- in-plane diffusion of W in the Σ = 7 (321)[-111] symmetric tilt grain boundary of Ir (fcc): GGA-PBEsol (remark: the same calculation in r2SCAN missed its lab check) segregation energy, E_seg, with respect to the most stable bulk site in Ir (negative for attraction) -0.01 eV